Calculated properties

According to r²SCAN, Nb6GaGe (niobium gallium germanide) (Pm-3, cubic) has a theoretical band gap of 0.00 eV.
According to r²SCAN, Ag2SnTe3 (silver tin telluride) (Cmc2_1, orthorhombic) has a theoretical band gap of 0.22 eV. When Ag2SnTe3 (phase not stated) is measured, the band gap is 0.08 eV (thermal gap, transport).
According to rev-vdW-DF2, Sc4S4TeSe (C2/m) has a theoretical band gap of 1.12 eV.
According to HSE, Pu3Sn intermetallic (P4mm, tetragonal) (ε_biax = +1.5% in the (100) plane) has a theoretical band gap of 0.00 eV.
At the HISS level, La10Ag8LiZn intermetallic (I4/mmm, tetragonal) shows a theoretical band gap of 0.00 eV.
According to HSEsol, SnSi8C (R3m, rhombohedral) (-1.6% strain applied along the [11-20] axis) has a theoretical band gap of 0.00 eV.
According to evGW0@r²SCAN, Hf2TiSe6 (hafnium titanium selenide) (R-3, rhombohedral) (keeping the Hf2ZrSe6 lattice) has a theoretical band gap of 1.46 eV.
At the HSE level, Al2In2Li4Se3S5 (P1, triclinic) (ε_biax = -0.5% in the (100) plane) shows a theoretical band gap of 3.68 eV.